Ga<sub>3</sub>InAs<sub>2</sub>Sb<sub>2</sub>(11-20) surface (P3m1, trigonal), 8.6 Å film / DFT-PBEsol / ionization energy 4.83 eV
β-AgMgSb (P4/nmm), (100) surface, 4.5 Å film / PBE+D3 / ionization energy 3.66 eV
TiZrPb<sub>2</sub>O<sub>6</sub>(010) surface (Amm2, orthorhombic), 8.0 Å film / DFT-r2SCAN / ionization energy 5.64 eV
matlockite-type PbFBr(100) surface, 4.1 Å film / HSE06@PBE / ionization energy 7.56 eV
rosiaite-type CaSb<sub>2</sub>O<sub>6</sub>(11-20) surface, 5.3 Å film / DFT-PBEsol / ionization energy 7.30 eV
BN (P-6m2, hexagonal), ultrathin sheet, 3 layers / rev-vdW-DF2 / ionization energy 5.96 eV
Ge<sub>2</sub>N<sub>2</sub>O(110) surface (Cmc2<sub>1</sub>, orthorhombic), 9.8 Å film / HSE06@PBE / ionization energy 7.52 eV
PtNa<sub>2</sub>H<sub>6</sub>(110) surface (Fm-3m, cubic), 7.7 Å film / DFT (LDA) / ionization energy 6.32 eV
NbNO(110) surface (I4<sub>1</sub>md, tetragonal), 4.2 Å film / DFT-PBEsol / ionization energy 5.58 eV
BiAs (R3m), (11-20) surface, 8.4 Å film / DFT-PBEsol / ionization energy 4.47 eV
V<sub>2</sub>PbO<sub>6</sub> (C2/m, monoclinic), ultrathin sheet, 1 layer / rev-vdW-DF2 / ionization energy 7.72 eV
In<sub>2</sub>PAs(11-20) surface (P3m1, trigonal), 4.3 Å film / HSE03 / ionization energy 5.76 eV
orthorhombic tridymite (SiO<sub>2</sub>) (C222<sub>1</sub>, orthorhombic), (110) surface plane, 13.1 Å film / PBE+D3 / ionization energy 6.51 eV [experiment: SiO2 (amorphous): ionisation energy = 9.4 eV]
Cs<sub>2</sub>S<sub>3</sub>(100) surface (Cmc2<sub>1</sub>, orthorhombic), 11.4 Å film / PBE0@PBE / ionization energy 5.32 eV
ZnCdCaSb<sub>2</sub>(11-20) surface (P3m1, trigonal), 4.5 Å film / DFT-PBEsol / ionization energy 4.70 eV
AlPO<sub>4</sub>(001) surface (P2<sub>1</sub>, monoclinic), 4.5 Å film / revPBE+D3(BJ) / ionization energy 8.19 eV
GaInS<sub>2</sub> (P3m1, trigonal), ultrathin sheet, 1 layer / HSE06@PBE (remark: doubtful) / ionization energy 6.73 eV
SiH (P-3m1), sheet, 4 layers / DFT (LDA) / ionization energy 5.25 eV
ilmenite-type SnMgO<sub>3</sub>(0001) surface, 4.8 Å film / DFT-PBE / ionization energy 5.60 eV
SnGeSe4 (C2/m), sheet, 1 layer / optB86b-vdW / ionization energy 5.87 eV
SnPb<sub>2</sub>S<sub>2</sub>Se(010) surface (Cm, monoclinic), 4.3 Å film / PBE0@PBE / ionization energy 5.48 eV
Cu2ClI (Pmc21), (010) surface, 21.0 Å film / PBE+D3(BJ) / ionization energy 4.17 eV
CaSrH<sub>4</sub>(100) surface (Pmn2<sub>1</sub>, orthorhombic), 7.5 Å film / PBE0@PBE / ionization energy 5.36 eV
MgZn2O3, (010) film, about 15 Å thick ({110} on the underlying cubic axes), with Cd for the outermost Zn / DFT-PBEsol / ionization energy 5.39 eV
CSi<sub>3</sub>(11-20) surface (P3m1, trigonal), 8.4 Å film / DFT-PBEsol / ionization energy 4.64 eV
MgGeO<sub>3</sub>(100) surface (C2/m, monoclinic), 6.2 Å film / revPBE / ionization energy 7.63 eV
MgCd4Se5 (R3m), (11-20) surface, 6.5 Å film / PBEsol+D3 / ionization energy 5.69 eV
BiSb(11-20) surface (R3m, rhombohedral), 4.5 Å film / PBE0@PBE (remark: doubtful: the step to a band edge, which was taken from another method's bands, may not hold here) / ionization energy 4.69 eV
PbPTe<sub>3</sub> (R-3, rhombohedral), ultrathin sheet, 2 layers / rev-vdW-DF2 / ionization energy 5.25 eV
Bi<sub>2</sub>Sb<sub>2</sub>Se<sub>3</sub>Te<sub>3</sub>(010) surface (Cm, monoclinic), 4.2 Å film / DFT-PBE / ionization energy 5.10 eV
Ca<sub>2</sub>Cl<sub>3</sub>Br(11-20) surface (P-6m2, hexagonal), 4.7 Å film / DFT-PBEsol / ionization energy 6.75 eV
Ga<sub>4</sub>InP<sub>5</sub>(010) surface (Cm, monoclinic), 5.8 Å film / DFT-PBEsol / ionization energy 5.35 eV